When a neutral He interstitial in Bi2AsTe (R-3m) (32-atom cell) is calculated with r2SCAN, the maximum host-atom displacement Δr$_{max}$ is 0.120 Å. When a neutral B interstitial defect in GaIrZr$_4$ (I422, tetragonal) (24-atom supercell) is calculated with r2SCAN, the maximum host-atom displacement Δr$_{max}$ is 0.477 Å. When a neutral O interstitial defect in HfSc$_2$TiZr$_4$ (P4/mmm, tetragonal) (32-atom supercell) is calculated with r2SCAN, the maximum host-atom displacement Δr$_{max}$ is 0.090 Å. When a neutral H interstitial defect in AlHf$_2$Nb (Cmcm, orthorhombic) (32-atom supercell) is calculated with r2SCAN, the maximum host-atom displacement Δr$_{max}$ is 0.069 Å. We ran r2SCAN on a neutral O interstitial defect in Al$_5$Cu (P-3m1, trigonal) (24-atom supercell) and found that its maximum host-atom displacement Δr$_{max}$ is 0.167 Å. We ran r2SCAN on a neutral As self-interstitial in AsMgRu (Pnma, orthorhombic) (24-atom supercell) and found that its maximum host-atom displacement Δr$_{max}$ is 1.199 Å. When a neutral Hg self-interstitial in BeCdHg$_6$Se$_8$ (P-42m, tetragonal) (32-atom supercell) is calculated with PBEsol, the maximum host-atom displacement Δr$_{max}$ is 0.454 Å. We ran r2SCAN on a neutral Zr self-interstitial in Hf$_2$RhZr (P4/mmm, tetragonal) (32-atom supercell) and found that its maximum host-atom displacement Δr$_{max}$ is 3.263 Å.